Computed values

[HSE06 hybrid DFT] Ca₃SnF₂ in Cmcm, #63: theoretical smallest direct gap = 1.45 eV, theoretical E_g (with SOC) = 1.37 eV, calculated density = 3.32 g/cm^3, energy relative to competing phases = 19 meV per atom
[r2SCAN meta-GGA] Ca2OsAl3 in P63/mmc: atomic volume = 20 Å^3/atom